Computed values

At the GFN1-xTB (tight binding) level, GaAl3SbAs3 (space group R3m) (-1.2% uniaxial strain parallel to [1-100]) shows an energy relative to the unstrained cell of -0.473 meV/atom and a uniaxial stress, positive in tension of -0.514 GPa. According to rVV10, Y4Ge2Br3Cl (space group Cm) has an energy of formation of -1.67 eV/atom. At the rev-vdW-DF2 level, ordered Hf0.5Ti0.5O2 (space group I41md) (+2.4% uniaxial strain parallel to [001]) shows a volume of 11.6 Å³/atom. According to GGA-PBEsol, LaScPS (space group R3m) has an elastic constant C13 of 69.52 GPa, an elastic constant C33 of 143.3 GPa, an elastic constant C44 of 74.41 GPa, a Drude plasma energy (mean over directions) of 4.591 eV, a Drude plasma energy (in the basal plane) of 4.476 eV and a Drude plasma energy (along c) of 4.813 eV.